H2CdO2 in Cm / HSE06@PBE / theoretical direct gap Eg,dir: 3.342 eV